Computed values

formula & space group & case & method & remark & result \\
\hline
FeRhCo2(100) & #119 & 5.4 Å film & r2SCAN+rVV10 & doubtful: it includes the strain energy of another functional's geometry & surface formation energy 2.65 J m-2 \\
Ba2SrFeSn2O9 & P3m1 & - & DFT-r2SCAN & doubtful: the cell and its end members may not have kept one structure & energy relative to the composition-weighted average of Sr3FeSn2O9 and Ba3FeSn2O9 in their P-3m1 forms 2.289 meV atom⁻¹ \\